Relaxed structures from a DFT study of interstitial F near the interface of amorphous HfO2 on amorphous InGaZn4O7

They can include metastable forms and reference structures, such as a clean host or a free molecule. Learned potentials proposed many of the starting structures, and made any amorphous part.

A periodic cell (FGa11Hf40In11O157Zn44, net moment 1 μB), relaxed in r2SCAN:
264
Lattice="11 0 0 0 11 0 0 0 26.5684" pbc="T T T"
O 4.383 8.597 0.134
O 10.937 7.101 0.562
O 2.932 6.471 0.693
In 1.417 2.514 0.854
O 6.74 8.951 0.946
O 9.699 9.473 0.88
Zn 0.111 10.781 1.049
Zn 7.342 7.105 1.135
O 6.165 5.551 1.328
O 1.878 9.976 1.28
Zn 5.939 1.769 1.444
O 1.264 4.472 1.491
Zn 2.862 8.365 1.481
O 5.167 10.986 1.497
In 7.983 10.472 1.624
O 10.831 1.553 2.016
Zn 4.422 6.018 1.995
Zn 3.308 0.062 2.089
Zn 10.16 7.913 2.192
O 7.791 1.427 2.304
O 2.604 1.844 2.459
O 5.372 3.239 2.523
Zn 5.516 9.133 2.552
O 8.88 4.115 2.677
Zn 6.907 4.361 2.711
Ga 9.284 2.354 2.788
O 8.421 7.251 2.772
O 4.213 7.793 2.886
Zn 1.47 5.18 3.229
O 3.459 5.394 3.606
O 0.113 6.513 3.643
O 7.03 9.96 3.588
Zn 0.974 1.84 3.718
In 3.722 3.197 3.727
O 10.283 9.19 3.88
O 3.97 10.564 3.94
In 9.032 5.719 4.122
Zn 5.75 0.235 4.388
O 1.713 3.521 4.424
O 9.978 1.874 4.505
O 2.189 8.36 4.543
Zn 8.225 8.76 4.522
O 7.064 4.9 4.607
Ga 3.592 7.008 4.647
Zn 10.179 10.943 4.726
Ga 0.405 7.963 4.758
O 5.015 2.064 5.008
O 1.284 0.303 5.087
Ga 2.749 10.033 5.147
Zn 6.38 3.356 5.461
O 8.313 7.213 5.632
O 5.058 7.373 5.7
Zn 1.047 4.696 5.898
O 10.048 4.957 5.851
Zn 9.573 3.059 6.119
Zn 6.543 6.162 6.113
O 8.893 10.342 6.055
O 2.415 6.089 6.196
O 5.976 10.837 6.357
Ga 1.21 1.364 6.645
O 7.773 2.359 6.604
O 0.113 7.948 6.563
Zn 4.721 1.365 6.799
Zn 5.33 8.958 6.802
Ga 7.679 0.463 6.882
O 0.48 3.013 6.912
O 5.383 4.44 6.884
O 3.3 9.495 6.857
In 9.472 6.598 7.317
O 2.884 1.145 7.377
Zn 3.762 5.302 7.449
Zn 10.229 9.589 7.367
Zn 2.004 7.655 7.537
O 0.073 0.35 7.686
O 7.593 5.645 7.869
In 6.699 3.642 8.386
O 6.296 8.343 8.381
Ga 2.721 10.431 8.461
O 5.249 2.044 8.563
O 7.658 0.209 8.683
Zn 0.687 3.959 8.677
O 10.73 5.629 8.71
O 3.524 6.901 8.729
O 9.404 8.412 8.721
O 2.663 4.202 8.849
O 1.465 9.088 8.813
Zn 3.288 2.374 9.181
Ga 0.297 0.941 9.44
Zn 5.794 0.496 9.567
In 6.752 6.494 9.573
Zn 4.602 8.316 9.622
O 4.243 10.239 9.611
O 8.255 3.25 9.666
O 2.1 0.692 9.778
In 7.73 9.361 9.801
O 0.129 2.648 9.924
O 5.391 4.923 10.073
In 10.933 8.966 10.276
O 10.106 10.924 10.333
Zn 8.229 1.465 10.37
In 3.255 5.598 10.398
Ga 10.287 5.919 10.452
O 8.438 6.123 10.849
O 6.242 8.066 10.898
O 0.547 7.135 11.047
O 6.977 0.042 11.086
O 3.853 2.211 11.068
In 3.326 0.058 11.526
Zn 5.17 3.568 11.484
Zn 8.397 4.191 11.451
O 9.012 8.887 11.488
O 3.739 7.349 11.565
F 6.881 2.81 11.72
O 10.447 4.598 11.738
Zn 10.741 2.671 11.801
O 1.56 9.915 11.967
Zn 2.037 8.059 12.115
O 2.405 4.777 12.178
Zn 9.425 10.675 12.201
O 9.112 1.62 12.296
Zn 2.603 2.755 12.454
Zn 8.284 7.393 12.478
Ga 5.19 8.053 12.528
O 4.75 9.851 12.599
Zn 6.406 10.895 12.932
O 0.956 1.881 13.072
Zn 0.559 5.528 13.055
O 5.057 4.1 13.368
O 6.52 7.059 13.387
O 3.718 1.014 13.473
O 8.251 4.185 13.551
O 1.426 7.194 13.732
Zn 1.023 10.92 13.71
Ga 8.233 2.343 13.802
Zn 3.406 5.046 13.881
Zn 6.546 5.124 13.898
O 9.533 6.734 13.87
O 10.184 10.037 13.879
O 6.55 1.596 14.006
Zn 10.731 8.188 14.27
O 7.121 9.617 14.279
O 2.867 3.199 14.479
O 4.465 8.18 14.637
Zn 4.063 10.313 14.573
Hf 4.774 2.252 14.743
O 10.95 4.373 14.668
O 2.18 9.808 14.926
Hf 1.042 2.727 15.06
O 9.281 1.607 15.175
Hf 9.254 5.305 15.306
Hf 8.7 10.385 15.344
Hf 2.545 7.769 15.403
Hf 6.477 7.869 15.48
O 2.991 5.8 15.599
O 7.226 5.931 15.599
O 0.898 0.892 15.685
O 4.704 0.69 16.068
O 0.59 8.016 16.113
O 8.418 8.385 16.096
O 5.018 3.77 16.151
O 8.174 3.826 16.268
O 7.523 0.479 16.581
O 10.171 10.052 16.64
O 1.797 3.314 16.886
Hf 1.252 10.285 16.876
O 5.355 6.558 17.031
O 5.807 9.105 16.968
O 9.784 6.056 17.13
Hf 8.727 2.103 17.19
Hf 3.349 4.627 17.24
O 2.855 8.737 17.21
Hf 6.565 4.735 17.372
Hf 10.016 8.064 17.409
Hf 5.818 0.054 17.663
O 1.905 0.663 18.14
O 10.237 3.527 18.074
Hf 4.445 7.911 18.186
O 10.103 1.052 18.339
O 7.213 2.823 18.319
Hf 0.88 2.277 18.547
O 2.983 6.229 18.454
O 4.891 4.28 18.594
O 0.268 9.366 18.638
O 7.666 5.814 18.787
O 8.717 8.62 18.933
O 7.443 0.209 19.046
O 4.715 9.852 18.982
O 5.064 1.47 19.237
Hf 9.561 5.1 19.196
O 2.313 3.773 19.276
O 0.289 6.808 19.397
Hf 9.322 10.575 19.568
O 5.594 7.388 19.844
Hf 4.177 3.2 20.131
Hf 1.828 5.643 20.16
Hf 7.184 1.945 20.267
Hf 7.633 7.61 20.285
O 8.62 3.597 20.382
Hf 1.023 8.723 20.359
O 0.608 1.967 20.558
O 2.372 10.259 20.59
Hf 4.335 10.927 20.578
O 10.917 4.632 20.765
O 2.688 7.546 20.761
O 8.94 1.083 20.869
O 8.948 6.35 21.002
O 5.901 3.348 21.149
O 10.854 10.305 21.061
O 3.315 1.619 21.229
O 3.598 4.995 21.243
O 8.333 9.474 21.308
O 6.145 0.487 21.449
Hf 9.972 2.704 21.585
Hf 4.676 7.322 21.68
Hf 1.559 0.665 21.854
O 4.699 9.393 21.911
O 10.951 7.946 22.07
O 6.696 7.931 22.16
O 1.387 5.873 22.364
Hf 10.223 5.861 22.507
O 5.78 5.834 22.661
Hf 6.613 9.982 22.68
O 7.903 2.518 22.753
Hf 9.895 9.803 22.858
O 10.828 1.126 22.979
O 1.782 3.224 23.014
Hf 6.533 4.009 22.979
O 1.586 9.71 23.057
O 10.328 3.898 23.22
Hf 2.982 4.67 23.188
O 3.578 7.195 23.395
Hf 1.559 7.689 23.439
O 8.277 5.385 23.552
O 8.287 10.819 23.585
O 4.637 3.445 23.653
O 2.354 0.945 23.817
O 8.858 8.174 23.761
Hf 7.099 7.045 24.103
O 5.735 0.593 24.253
Hf 0.564 2.436 24.492
O 10.984 6.694 24.493
O 6.087 8.868 24.505
Hf 7.752 1.42 24.669
Hf 4.032 1.819 24.805
O 10.745 9.656 24.779
Zn 9.139 4.069 24.89
O 2.484 5.605 24.923
O 7.134 3.491 25.04
O 9.523 2.117 25.148
Hf 1.821 10.386 25.079
O 5.592 6.085 25.266
O 2.141 8.359 25.275
Hf 3.892 7.122 25.51
O 2.451 2.846 25.638
Hf 9.844 8.063 25.656
O 3.677 0.003 25.766
O 0.017 4.062 25.753
O 8.159 7.004 25.926
O 0.778 0.88 26.042
Hf 5.569 10.143 26.074
O 7.308 0.329 26.333
Zn 5.914 4.426 26.301
O 5.198 2.602 26.361
Hf 1.086 5.634 26.426

A periodic cell (FGa11Hf40In11O157Zn44, charge -1), relaxed in HSE06:
264
Lattice="11 0 0 0 11 0 0 0 26.5684" pbc="T T T"
O 4.38 8.615 0.122
O 10.932 7.122 0.561
O 2.928 6.479 0.653
In 1.408 2.55 0.836
O 6.74 8.961 0.932
O 9.679 9.496 0.905
Zn 0.096 10.812 1.043
Zn 7.312 7.099 1.106
O 6.133 5.554 1.319
O 1.851 9.992 1.315
Zn 5.883 1.791 1.432
Zn 2.834 8.376 1.42
O 1.255 4.501 1.464
O 5.152 10.979 1.489
In 7.945 10.496 1.599
O 10.813 1.593 2.023
Zn 4.391 6.038 1.983
Zn 3.292 0.094 2.067
Zn 10.123 7.909 2.19
O 7.777 1.426 2.297
O 2.575 1.873 2.437
Zn 5.475 9.152 2.502
O 5.347 3.247 2.552
O 8.85 4.124 2.689
Zn 6.869 4.371 2.706
Ga 9.252 2.364 2.783
O 8.386 7.24 2.781
O 4.157 7.819 2.881
Zn 1.436 5.191 3.211
O 3.42 5.415 3.592
O 0.068 6.52 3.65
O 6.99 9.951 3.588
Zn 0.94 1.835 3.705
In 3.686 3.216 3.698
O 10.198 9.188 3.928
O 3.922 10.607 3.929
In 8.978 5.713 4.134
Zn 5.719 0.195 4.425
O 1.673 3.518 4.408
Zn 8.155 8.671 4.44
O 9.891 1.883 4.518
O 7.039 4.861 4.623
Ga 3.539 7.036 4.628
O 2.13 8.39 4.612
Ga 0.344 7.964 4.769
Zn 10.059 10.946 4.773
O 4.978 2.059 4.973
O 1.195 0.329 5.098
Ga 2.69 10.087 5.12
Zn 6.318 3.344 5.493
O 8.199 7.188 5.65
O 4.995 7.4 5.702
Zn 0.956 4.669 5.875
O 9.959 4.981 5.867
Zn 9.472 3.084 6.11
O 2.316 6.063 6.116
Zn 6.448 6.131 6.088
O 8.848 10.412 6.175
O 5.965 10.872 6.441
Ga 1.044 1.402 6.648
O 0.013 7.901 6.559
Zn 4.543 1.357 6.691
O 7.703 2.413 6.751
O 5.256 4.484 6.82
Zn 5.28 8.958 6.831
O 3.385 9.712 6.796
O 0.348 3.055 6.934
Ga 7.648 0.523 6.978
O 2.727 1.243 7.347
Zn 3.624 5.293 7.421
In 9.346 6.582 7.351
Zn 10.225 9.567 7.443
Zn 1.818 7.54 7.489
O 10.949 0.392 7.719
O 7.483 5.574 7.939
O 5.046 2.1 8.421
In 6.424 3.716 8.433
Ga 2.665 10.549 8.37
O 3.348 6.899 8.6
O 6.12 8.335 8.569
O 9.223 8.368 8.602
O 1.433 9.173 8.573
Zn 0.46 4.019 8.745
O 7.533 0.267 8.836
O 2.45 4.239 8.846
O 10.6 5.747 8.822
Zn 5.627 0.457 9.207
Zn 3.139 2.444 9.159
Ga 0.196 0.914 9.484
Zn 4.362 8.288 9.492
O 4.145 10.243 9.548
In 6.722 6.446 9.682
In 7.805 9.321 9.712
O 2.021 0.734 9.769
O 10.742 2.608 9.851
O 5.201 5.013 9.983
O 7.192 3.142 10.33
In 3.03 5.672 10.352
In 0.569 8.96 10.41
O 10.32 10.63 10.401
Ga 10.357 6.269 10.603
Zn 7.962 1.361 10.687
O 1.262 6.971 10.766
O 8.406 5.879 10.854
O 3.738 2.362 11.028
F 5.772 0.929 11.14
O 6.859 8.004 11.112
Zn 5.408 3.417 11.291
O 4.045 7.43 11.342
O 9.913 8.038 11.418
In 3.537 0.173 11.495
O 7.84 10.546 11.468
Zn 8.533 4.12 11.606
O 10.631 4.782 11.727
Zn 10.838 2.797 11.772
O 1.858 9.865 11.961
Zn 9.539 10.037 12.095
O 9.019 2.16 12.172
Zn 2.404 7.998 12.219
O 2.544 4.865 12.273
Zn 8.3 7.156 12.431
Ga 5.457 8.081 12.376
Zn 2.642 2.851 12.469
O 4.892 9.797 12.563
Zn 6.533 10.823 12.931
O 0.991 1.929 13.039
Zn 0.775 5.492 13.112
O 5.224 3.938 13.218
O 3.813 0.949 13.476
O 6.425 6.991 13.491
O 8.25 4.24 13.656
O 1.509 7.244 13.713
Zn 1.095 10.934 13.706
O 10.249 9.992 13.83
O 6.662 1.597 13.882
Ga 8.334 2.395 13.889
Zn 3.654 4.98 13.886
Zn 6.524 5.081 14.027
O 9.459 6.771 13.977
Zn 10.79 8.13 14.268
O 7.195 9.552 14.328
O 2.974 3.16 14.473
Zn 4.114 10.267 14.583
Hf 4.881 2.212 14.696
O 0.003 4.389 14.684
O 4.487 8.286 14.834
O 2.186 9.792 14.948
Hf 1.127 2.75 15.058
O 9.354 1.587 15.186
Hf 9.293 5.316 15.357
Hf 8.766 10.355 15.358
O 3.078 5.797 15.524
Hf 2.58 7.769 15.465
Hf 6.51 7.881 15.527
O 0.989 0.915 15.643
O 7.272 5.947 15.685
O 5.108 3.807 16.049
O 4.822 0.703 16.06
O 0.624 7.899 16.122
O 8.464 8.417 16.177
O 8.212 3.807 16.279
O 7.594 0.458 16.581
O 10.299 10.02 16.565
O 1.837 3.363 16.87
Hf 1.325 10.325 16.899
O 5.34 6.538 17.062
O 5.891 9.092 17.06
Hf 8.757 2.097 17.227
Hf 3.403 4.668 17.205
O 9.803 6.06 17.199
O 2.864 8.776 17.259
Hf 6.601 4.732 17.39
Hf 10.083 8.076 17.439
Hf 5.879 0.061 17.696
O 1.958 0.734 18.12
O 10.254 3.519 18.084
Hf 4.479 7.937 18.208
O 10.153 1.033 18.313
O 7.247 2.831 18.335
O 2.989 6.238 18.41
O 4.898 4.238 18.539
Hf 0.908 2.324 18.556
O 0.307 9.415 18.644
O 7.66 5.814 18.797
O 8.769 8.656 18.951
O 4.723 9.891 18.984
O 7.484 0.25 19.053
Hf 9.544 5.11 19.209
O 5.098 1.483 19.251
O 2.328 3.799 19.268
O 0.346 6.882 19.41
Hf 9.361 10.602 19.59
O 5.623 7.435 19.858
Hf 4.187 3.21 20.127
Hf 1.849 5.672 20.147
Hf 7.198 1.97 20.321
Hf 7.66 7.675 20.304
O 8.641 3.623 20.386
Hf 1.049 8.745 20.372
O 0.622 1.986 20.547
O 2.39 10.29 20.606
Hf 4.349 10.956 20.585
O 10.934 4.668 20.745
O 2.732 7.566 20.722
O 8.976 1.116 20.859
O 8.989 6.398 20.949
O 5.901 3.397 21.134
O 10.872 10.321 21.071
O 3.328 1.645 21.218
O 3.583 4.986 21.237
O 8.353 9.506 21.313
O 6.156 0.506 21.454
Hf 9.997 2.73 21.586
Hf 4.692 7.368 21.697
Hf 1.571 0.695 21.869
O 4.718 9.429 21.914
O 10.959 7.973 22.086
O 6.715 7.969 22.17
O 1.397 5.91 22.349
Hf 10.22 5.888 22.485
O 7.863 2.529 22.689
O 5.758 5.875 22.668
Hf 6.609 10.023 22.721
Hf 9.895 9.851 22.873
O 10.824 1.144 22.955
O 1.736 3.227 22.965
Hf 6.545 4.055 22.989
O 1.589 9.726 23.062
O 10.305 3.934 23.209
Hf 2.949 4.651 23.17
O 3.578 7.279 23.392
O 8.284 5.478 23.455
Hf 1.552 7.704 23.461
O 4.623 3.469 23.642
O 8.287 10.874 23.575
O 2.326 0.975 23.825
O 8.844 8.252 23.795
Hf 7.109 7.066 24.106
O 5.73 0.586 24.245
Hf 0.537 2.452 24.491
O 10.967 6.722 24.495
O 6.075 8.883 24.507
Hf 7.752 1.492 24.663
O 10.75 9.69 24.792
Hf 4.047 1.871 24.861
Zn 9.138 4.121 24.902
O 2.461 5.664 24.871
O 7.175 3.567 24.981
O 9.534 2.097 25.115
Hf 1.82 10.417 25.071
O 5.594 6.112 25.264
O 2.128 8.386 25.29
Hf 3.902 7.147 25.484
O 2.396 2.905 25.596
O 10.992 4.096 25.746
Hf 9.84 8.098 25.658
O 3.668 0.018 25.757
O 8.18 7.001 25.921
O 0.79 0.908 26.062
Hf 5.562 10.177 26.058
O 7.294 0.36 26.316
Zn 5.89 4.392 26.272
O 5.107 2.589 26.368
Hf 1.075 5.661 26.392

A periodic cell (Ga11Hf40In11O157Zn44), relaxed in r2SCAN:
263
Lattice="11 0 0 0 11 0 0 0 26.5684" pbc="T T T"
O 4.383 8.614 0.151
O 10.932 7.122 0.564
O 2.932 6.481 0.671
In 1.413 2.537 0.844
O 6.751 8.973 0.948
O 9.688 9.497 0.892
Zn 7.315 7.114 1.116
Zn 0.115 10.795 1.056
O 6.153 5.559 1.318
Zn 5.885 1.794 1.446
O 1.849 9.977 1.403
O 1.259 4.493 1.486
Zn 2.839 8.369 1.457
O 5.157 10.982 1.519
In 7.963 10.513 1.613
O 10.815 1.577 2.04
Zn 4.408 6.027 1.979
Zn 3.303 0.077 2.104
Zn 10.125 7.922 2.181
O 7.769 1.443 2.327
O 2.586 1.861 2.456
Zn 5.493 9.15 2.519
O 5.363 3.266 2.554
O 8.868 4.135 2.689
Zn 6.894 4.377 2.699
Ga 9.262 2.37 2.797
O 8.384 7.264 2.791
O 4.194 7.808 2.896
Zn 1.435 5.189 3.231
O 3.421 5.413 3.589
O 0.069 6.52 3.646
O 6.989 9.963 3.627
Zn 0.954 1.828 3.712
In 3.696 3.224 3.7
O 10.197 9.193 3.916
O 3.936 10.613 3.979
In 8.998 5.727 4.136
O 1.681 3.509 4.438
Zn 5.732 0.198 4.454
O 9.898 1.89 4.541
Zn 8.155 8.682 4.461
O 7.05 4.884 4.627
Ga 3.558 7.03 4.622
O 2.14 8.379 4.574
Zn 10.068 10.949 4.742
Ga 0.351 7.973 4.757
O 5.029 2.048 4.962
O 1.188 0.312 5.103
Ga 2.683 10.069 5.135
Zn 6.353 3.352 5.462
O 8.216 7.205 5.672
O 5.006 7.38 5.725
Zn 0.98 4.685 5.894
O 9.983 4.989 5.882
Zn 9.491 3.098 6.119
O 2.341 6.076 6.132
Zn 6.47 6.132 6.108
O 8.848 10.4 6.15
O 5.932 10.88 6.549
Ga 1.047 1.403 6.642
O 0.051 7.929 6.56
Zn 4.525 1.47 6.682
O 7.717 2.423 6.758
O 5.245 4.433 6.818
Zn 5.266 8.938 6.835
O 3.314 9.587 6.826
O 0.367 3.06 6.949
Ga 7.675 0.529 6.958
O 2.739 1.201 7.34
Zn 3.643 5.292 7.421
In 9.377 6.588 7.36
Zn 1.917 7.644 7.436
Zn 10.233 9.577 7.41
O 10.953 0.39 7.727
O 7.471 5.583 7.937
In 6.445 3.693 8.432
Ga 2.651 10.553 8.376
O 5.066 2.061 8.459
O 3.377 6.904 8.608
O 6.128 8.368 8.58
O 9.292 8.39 8.641
O 1.431 9.186 8.627
O 7.57 0.277 8.834
Zn 0.471 4.002 8.752
O 10.575 5.705 8.84
O 2.469 4.188 8.882
Zn 5.646 0.308 8.966
Zn 3.208 2.428 9.239
Ga 0.18 0.923 9.493
Zn 4.378 8.296 9.534
O 4.157 10.265 9.534
In 6.705 6.449 9.696
O 2.016 0.782 9.8
O 10.669 2.611 9.846
In 7.817 9.306 9.752
O 5.201 4.987 9.991
In 3.004 5.685 10.345
O 7.188 3.074 10.353
In 0.425 8.945 10.383
O 10.218 10.687 10.417
Zn 8.117 1.376 10.593
Ga 10.318 6.24 10.615
O 1.194 6.961 10.772
O 8.386 5.847 10.869
O 3.983 2.185 11.072
O 6.832 7.995 11.147
Zn 5.481 3.488 11.325
O 4.008 7.442 11.368
O 9.805 8.071 11.433
O 7.692 10.662 11.445
In 3.44 0.097 11.512
Zn 8.551 4.094 11.633
O 10.621 4.755 11.738
Zn 10.885 2.787 11.771
O 1.76 9.847 11.951
Zn 9.41 10.111 12.117
O 9.069 2.129 12.179
O 2.545 4.786 12.227
Zn 2.33 7.994 12.183
O 4.972 9.879 12.339
Zn 2.748 2.782 12.429
Zn 8.248 7.146 12.453
Ga 5.4 8.107 12.452
O 1.06 1.9 12.994
Zn 6.499 10.84 13.008
Zn 0.779 5.462 13.102
O 5.222 3.959 13.212
O 3.819 0.898 13.512
O 6.41 6.973 13.509
O 8.24 4.22 13.651
O 1.482 7.214 13.688
Zn 1.038 10.931 13.697
O 6.641 1.619 13.828
Zn 3.647 4.997 13.846
O 10.208 9.987 13.806
Ga 8.346 2.374 13.884
O 9.441 6.752 13.969
Zn 6.518 5.068 14.064
Zn 10.763 8.119 14.243
O 7.196 9.535 14.301
O 3.001 3.16 14.435
Hf 4.88 2.225 14.708
O 0.008 4.365 14.66
O 4.473 8.352 14.658
Zn 4.068 10.313 14.685
O 2.135 9.793 14.925
Hf 1.157 2.749 15.036
O 9.347 1.548 15.179
Hf 9.304 5.297 15.352
Hf 2.567 7.774 15.425
Hf 8.757 10.338 15.364
O 3.1 5.809 15.482
Hf 6.512 7.866 15.535
O 0.974 0.924 15.635
O 7.284 5.934 15.697
O 5.122 3.814 16.035
O 4.794 0.729 16.082
O 0.62 7.842 16.092
O 8.441 8.4 16.189
O 8.218 3.778 16.26
O 10.31 9.985 16.539
O 7.567 0.453 16.56
O 1.858 3.375 16.842
Hf 1.325 10.337 16.901
O 5.32 6.569 17.017
O 5.838 9.112 17.01
Hf 8.752 2.079 17.23
Hf 3.411 4.693 17.191
O 9.801 6.04 17.187
O 2.876 8.795 17.204
Hf 6.62 4.721 17.397
Hf 10.104 8.051 17.443
Hf 5.868 0.071 17.707
O 1.981 0.747 18.106
O 10.25 3.513 18.089
Hf 4.459 7.937 18.208
O 10.173 1.01 18.284
O 7.248 2.843 18.337
O 2.98 6.261 18.385
Hf 0.915 2.334 18.544
O 4.901 4.262 18.529
O 0.335 9.405 18.627
O 7.661 5.816 18.783
O 8.777 8.658 18.943
O 7.493 0.27 19.034
O 4.727 9.888 18.989
O 5.096 1.492 19.241
Hf 9.556 5.124 19.208
O 2.323 3.816 19.255
O 0.31 6.867 19.37
Hf 9.364 10.605 19.585
O 5.622 7.43 19.845
Hf 4.187 3.223 20.122
Hf 1.832 5.673 20.148
Hf 7.203 1.984 20.334
Hf 7.658 7.689 20.309
O 8.641 3.639 20.391
Hf 1.052 8.756 20.375
O 0.625 1.994 20.531
O 2.385 10.305 20.582
Hf 4.346 10.964 20.586
O 2.73 7.574 20.692
O 10.94 4.671 20.75
O 8.985 1.126 20.85
O 8.978 6.404 20.958
O 5.898 3.411 21.131
O 10.872 10.332 21.062
O 3.328 1.663 21.215
O 3.583 5.005 21.228
O 8.345 9.516 21.304
O 6.159 0.514 21.451
Hf 10.006 2.746 21.583
Hf 4.687 7.363 21.69
Hf 1.573 0.707 21.863
O 4.701 9.435 21.913
O 10.954 7.979 22.077
O 6.704 7.98 22.174
O 1.397 5.92 22.344
Hf 10.206 5.902 22.505
O 7.859 2.529 22.682
O 5.755 5.875 22.661
Hf 6.589 10.033 22.733
Hf 9.885 9.859 22.865
O 10.824 1.148 22.952
O 1.731 3.238 22.956
Hf 6.544 4.058 22.997
O 1.611 9.728 23.041
O 10.302 3.94 23.22
Hf 2.951 4.662 23.172
O 3.576 7.279 23.389
O 8.278 5.477 23.468
Hf 1.549 7.71 23.464
O 4.623 3.47 23.645
O 8.28 10.877 23.577
O 2.334 0.986 23.817
O 8.841 8.246 23.784
Hf 7.099 7.07 24.109
O 5.721 0.582 24.245
Hf 0.536 2.46 24.491
O 10.961 6.722 24.494
O 6.057 8.882 24.524
Hf 7.752 1.495 24.673
O 10.754 9.69 24.772
Hf 4.05 1.877 24.869
Zn 9.136 4.128 24.919
O 2.458 5.666 24.88
O 7.177 3.568 24.993
O 9.539 2.09 25.119
Hf 1.822 10.423 25.051
O 5.589 6.104 25.266
O 2.131 8.398 25.296
Hf 3.903 7.154 25.494
O 2.392 2.912 25.594
Hf 9.838 8.101 25.656
O 3.657 0.021 25.779
O 10.985 4.097 25.758
O 8.17 7.014 25.927
O 0.793 0.894 26.07
Hf 5.554 10.18 26.075
O 7.286 0.375 26.33
Zn 5.894 4.392 26.282
O 5.106 2.591 26.384
Hf 1.078 5.656 26.412
